r2SCAN meta-GGA run on As1 P4 S3 Y8 [R-3m, No. 166] finished: EFG Vzz (As) = -1.17 ×10²¹ V/m², arsenic electric field gradient (EFG) asymmetry parameter = 0.00, absolute value of the nuclear quadrupole coupling constant of arsenic = 8.81 MHz, highest As NQR frequency = 4.41 MHz, EFG Vzz (S) = 0.79 ×10²¹ V/m², sulfur electric field gradient (EFG) asymmetry parameter = 0.11